DFT results

WPt2SSe5 (space group P3m1) by HSE06 → density of electronic states g(E) within roughly 0.2 eV on either side of the Fermi level 0.109 states/eV per atom